## Cu2RuPtZn (space group C2)
DFT (PBEsol) results
E_f: 0.03 eV atom⁻¹

## Rb4RhO4 (space group C2/m)
M06-SX results
magnetic moment: 0.33 Bohr magnetons per atom

## Ba2AuP (space group Fm-3m), (110) facet, 8.3 Å thick film
r²SCAN+D3(BJ)-ATM+SOC results
specific surface energy: 0.67 J/m2

## MgAg2SnTe4 (space group I-4), copper-on-silver substitution (Cu_Ag) (site 2 of 2), 1 out of 8
hybrid DFT (HSE06) results
calculated widest DOS gap near the Fermi level E_F: 1.067 eV
calculated HOMO-LUMO energy gap ΔE_HL: 1.067 eV

## Ta3WSe8, neutral selenium vacancy (V_Se) (site 3 of 4) in a sheet, 36-atom simulation cell
r²SCAN+SOC results
remark: doubtful: a label or description may not fit the structure that was computed
work function Φ: 5.50 eV

## MnCoPtGa (space group F-43m), (110) facet, 6.3 Å thick film
DFT (r2SCAN) results
work function Φ: 4.71 eV

## Zn2TaN3 (space group Cmc21)
MACE-MPA-0 (machine-learned potential) results
E_f: -0.53 eV atom⁻¹

## Au3Cu (space group I4/mmm), (100) facet, 5.9 Å thick film
DFT (r2SCAN) results
work function Φ: 4.95 eV

## ZrNb2C2 (space group Immm), (100) surface, 6.4 Å film
BEEF-vdW results
remark: doubtful: it includes the strain energy of another functional's geometry
specific surface energy: 3.14 J/m2

## La2Ni2Au (space group Cmmm), (110) surface, 11.3 Å film
MGGAC results
calculated E_g: 0.00 eV

## Mg3La3Cu3As2P4 (space group Cm)
PET-MAD-S 1.6 (machine-learned potential) results
K_0: 70 GPa

## FeRh2Pt (space group P4/mmm)
PBEsol+DMFT results
maximum long-time d-shell magnetic moment in the paramagnetic phase: 2.758 μ_B
largest instantaneous d-shell magnetic moment: 2.961 μ_B